{"compound": "F-terminated Si(100)-(2×1) (one F per dimer atom)", "system": "etch step (*Si)2(*SiF)Si• + HCl(g) → (*Si)2(*SiF)SiCl + H(g) (the dangling bond taking Cl from HCl), 1.18 nm² supercell", "method": "transition-state theory on HSE06-D3(BJ)//r²SCAN+rVV10", "remark": "this method missed its lab check on barriers; semilocal DFT tends to lower or remove radicals' barriers", "decadic logarithm of the barrier-crossing frequency per vacant site in s⁻¹ from the gas at 1 Torr and 25 °C": -6.4, "decadic logarithm of the barrier-crossing frequency per vacant site in s⁻¹ from the gas at 1 Torr and 250 °C": -1.9, "decadic logarithm of the barrier-crossing frequency per vacant site in s⁻¹ from the gas at 1 Torr and 600 °C": 0.7, "log10 of the elementary-step rate constant in s⁻¹ from the adsorbed state at T = 25 °C": -1.3, "log10 of the elementary-step rate constant in s⁻¹ from the adsorbed state at T = 250 °C": 5.0, "log10 of the elementary-step rate constant in s⁻¹ from the adsorbed state at T = 600 °C": 8.5}
{"compound": "clean 2×1-reconstructed Si(001) with two top layers of Ge", "system": "reaction Si2H6(g) → Si2H5* + H* (dissociative adsorption) at the two atoms of one dimer (bare Ge and bare Ge), surface cell area 2.36 nm²", "method": "transition-state theory on r²SCAN+rVV10", "remark": "this method missed its lab check on barriers", "log10 of the number of barrier crossings per second per free site from the gas at 1 Torr, 400 °C": 1.4, "log10 of the number of barrier crossings per second per free site from the gas at 1 Torr, 600 °C": 1.5, "log10 of the number of barrier crossings per second per free site from the gas at 1 Torr, 800 °C": 1.6, "log10 of the number of barrier crossings per second per free site from the gas at 1 Torr, 1000 °C": 1.7, "log10 k_ads→TS (k in s⁻¹) at 400 °C": 8.1, "log10 k_ads→TS (k in s⁻¹) at 600 °C": 9.0}
{"compound": "H-passivated 4H-SiC(112̄0)", "system": "reaction SiH2(g) + H* → SiH3* (insertion in a surface bond) at a surface Si atom, surface cell area 1.07 nm²", "method": "transition-state theory on RPBE//r²SCAN+rVV10", "remark": "not checked against measurements; a structure isn't fully relaxed", "log10 of the number of barrier crossings per second per free site from the gas at 1 Torr, 1100 °C": 3.6, "log10 of the number of barrier crossings per second per free site from the gas at 1 Torr, 1350 °C": 3.5, "log10 of the number of barrier crossings per second per free site from the gas at 1 Torr, 1600 °C": 3.5}
{"compound": "hydroxylated α-cristobalite SiO₂(101) with 4.9 single silanols per nm²", "system": "reaction O-AlMe2* + H → O-AlMe(CH2)* + H2 (hydrogen abstraction by a radical; following O-H* + AlMe3 → O-AlMe2* + CH4; the grafted Al is bonded to one O and one OH of the surface), surface cell area 1.63 nm²", "method": "transition-state theory on r²SCAN+rVV10", "remark": "not checked against measurements", "log10 of the number of barrier crossings per second per free site from the gas at 1 Torr, 100 °C": 4.8, "log10 of the number of barrier crossings per second per free site from the gas at 1 Torr, 200 °C": 4.8, "log10 of the number of barrier crossings per second per free site from the gas at 1 Torr, 300 °C": 4.9, "log10 of the number of barrier crossings per second per free site from the gas at 1 Torr, 400 °C": 5.0}
{"compound": "clean Ge(111)-2x2, adatom model", "system": "reaction AsH3(g) → AsH2* + H* (dissociative adsorption; AsH2 goes to the Ge adatom and H to the Ge rest atom) at an adatom and the nearest rest atom (bare Ge and bare Ge), surface cell area 1.66 nm²", "method": "transition-state theory on RPBE//r²SCAN+rVV10", "remark": "r2SCAN+rVV10 missed its lab check on barriers", "log10 of the number of barrier crossings per second per free site from the gas at 1 Torr, 300 °C": -2.5, "log10 of the number of barrier crossings per second per free site from the gas at 1 Torr, 400 °C": -1.7, "log10 of the number of barrier crossings per second per free site from the gas at 1 Torr, 500 °C": -1.1}
{"compound": "otherwise adsorbate-free GaN(101̄0) surface", "system": "reaction N2H4(g) + H* → N2H3* + H2(g) (exchange with a surface group; the molecule's H atom bonds to the surface group's H atom, and the rest of the molecule stays on the surface) at a surface Ga atom, surface cell area 1.32 nm²", "method": "transition-state theory on RPBE//r²SCAN+rVV10", "remark": "not checked against measurements; the barrier may be largely the molecule's release from another site", "log10 of the number of barrier crossings per second per free site from the gas at 1 Torr, 700 °C": -2.7, "log10 of the number of barrier crossings per second per free site from the gas at 1 Torr, 900 °C": -1.9, "log10 of the number of barrier crossings per second per free site from the gas at 1 Torr, 1100 °C": -1.4, "log10 k_ads→TS (k in s⁻¹) at 700 °C": 3.6, "log10 k_ads→TS (k in s⁻¹) at 900 °C": 5.3, "log10 k_ads→TS (k in s⁻¹) at 1100 °C": 6.5}
{"compound": "HfF4(100)", "system": "ligand transfer F* + SOCl2 → Cl* + SOFCl, which hands Cl to a top Hf atom (originally bonded to 6 F), 1.52 nm² cell", "method": "transition-state theory on ωB97M-V//r²SCAN+rVV10", "remark": "r2SCAN+rVV10 missed its lab check on barriers; a higher saddle may lie on the way; a lower path may exist; the products lie above the transition state", "common logarithm of the reaction frequency per free site in s⁻¹ at 250 °C, gas supplied at 1 Torr": 0.0, "common logarithm of the reaction frequency per free site in s⁻¹ at 350 °C, gas supplied at 1 Torr": 0.1, "log10 k_ads→TS (s⁻¹) at 150 °C, adsorbed state as reactant": -2.2, "log10 k_ads→TS (s⁻¹) at 250 °C, adsorbed state as reactant": 0.8, "log10 k_ads→TS (s⁻¹) at 350 °C, adsorbed state as reactant": 2.8}
{"compound": "clean (001) facet of m-WO₃", "system": "etch step CH3F(g) → CH3 (on 1 O) + F (on 1 W) (CH3F breaking its C-F bond), surface unit cell of 1.08 nm²", "method": "transition-state theory on ωB97M-V//r²SCAN+rVV10", "remark": "not checked against measurements", "common logarithm of the reaction frequency per free site in s⁻¹ at 250 °C, gas supplied at 1 Torr": -10.8, "common logarithm of the reaction frequency per free site in s⁻¹ at 600 °C, gas supplied at 1 Torr": -5.9, "log10 k_ads→TS (s⁻¹) at 25 °C, adsorbed state as reactant": -20.6, "log10 k_ads→TS (s⁻¹) at 250 °C, adsorbed state as reactant": -6.8, "log10 k_ads→TS (s⁻¹) at 600 °C, adsorbed state as reactant": 0.6}
{"compound": "(0001) surface of β-Si₃N₄ with 6.0 NH₂ nm⁻² and 6.0 NH nm⁻²", "system": "etch step (*N)2(*NH)SiF + COF2(g) → (*N)2SiF2 + *NH(COF) (COF2 breaking the Si-N back bond (to *NH)), surface unit cell of 1.50 nm²", "method": "transition-state theory on RPBE//r²SCAN+rVV10", "remark": "r2SCAN+rVV10 missed its lab check on barriers", "common logarithm of the reaction frequency per free site in s⁻¹ at 25 °C, gas supplied at 1 Torr": -57.6, "common logarithm of the reaction frequency per free site in s⁻¹ at 250 °C, gas supplied at 1 Torr": -32.9, "common logarithm of the reaction frequency per free site in s⁻¹ at 600 °C, gas supplied at 1 Torr": -19.7}
{"compound": "β-ZrF4(-111)", "system": "ligand transfer F* + HCl → Cl* + HF, which hands Cl to a top Zr atom (originally bonded to 6 F), 1.80 nm² cell", "method": "transition-state theory on ωB97M-V//r²SCAN+rVV10", "remark": "r2SCAN+rVV10 missed its lab check on barriers; the products lie above the transition state", "common logarithm of the reaction frequency per free site in s⁻¹ at 150 °C, gas supplied at 1 Torr": -1.3, "common logarithm of the reaction frequency per free site in s⁻¹ at 250 °C, gas supplied at 1 Torr": -0.6, "common logarithm of the reaction frequency per free site in s⁻¹ at 350 °C, gas supplied at 1 Torr": -0.1, "log10 k_ads→TS (s⁻¹) at 150 °C, adsorbed state as reactant": 3.9, "log10 k_ads→TS (s⁻¹) at 250 °C, adsorbed state as reactant": 5.4, "log10 k_ads→TS (s⁻¹) at 350 °C, adsorbed state as reactant": 6.4}
{"compound": "bare cubic TaN(100), distorted", "system": "etch step *NH + HCl(g) → Cl (on 1 Ta) + *NH-H (HCl splitting its H-Cl bond; once the site has reacted with 1 HCl), surface unit cell of 1.54 nm²", "method": "transition-state theory on r²SCAN+rVV10", "remark": "not checked against measurements; a barrierless path may exist; the ideal slab's distortion is peculiar to this cell", "common logarithm of the reaction frequency per free site in s⁻¹ at 25 °C, gas supplied at 1 Torr": 5.0, "common logarithm of the reaction frequency per free site in s⁻¹ at 250 °C, gas supplied at 1 Torr": 4.1, "common logarithm of the reaction frequency per free site in s⁻¹ at 600 °C, gas supplied at 1 Torr": 3.7, "log10 k_ads→TS (s⁻¹) at 25 °C, adsorbed state as reactant": 8.5, "log10 k_ads→TS (s⁻¹) at 250 °C, adsorbed state as reactant": 9.9, "log10 k_ads→TS (s⁻¹) at 600 °C, adsorbed state as reactant": 10.6}
{"compound": "clean InAs(001)-β2(2×4)", "system": "reaction AsH3(g) → AsH2* + H* (dissociative adsorption) at the two atoms of one dimer (bare As and bare As), the dimer is a top one, 2.96 nm² cell", "method": "transition-state theory on HSE06-D3(BJ)//r²SCAN+rVV10", "remark": "r2SCAN+rVV10 missed its lab check on barriers; the saddle may be that of another motion", "log10 of the number of barrier crossings per second per free site from the gas at 1 Torr, 400 °C": -1.0, "log10 of the number of barrier crossings per second per free site from the gas at 1 Torr, 550 °C": -0.2, "log10 of the number of barrier crossings per second per free site from the gas at 1 Torr, 700 °C": 0.4, "log10[k(400 °C)/s⁻¹], starting from an intermediate": 1.4, "log10[k(550 °C)/s⁻¹], starting from an intermediate": 3.5, "log10[k(700 °C)/s⁻¹], starting from an intermediate": 4.9}
{"compound": "α-MoO₃ (010), clean surface", "system": "ligand transfer O* + SiF4 → O-SiF3* + F*, which hands F to a top Mo atom (originally bonded to 6 O), surface unit cell of 1.29 nm²", "method": "transition-state theory on RPBE//r²SCAN+rVV10", "remark": "not checked against measurements; a lower path may exist; the slab may be too thin", "common logarithm of the reaction frequency per free site in s⁻¹ at 150 °C, gas supplied at 1 Torr": -23.0, "common logarithm of the reaction frequency per free site in s⁻¹ at 250 °C, gas supplied at 1 Torr": -18.4, "common logarithm of the reaction frequency per free site in s⁻¹ at 350 °C, gas supplied at 1 Torr": -15.3}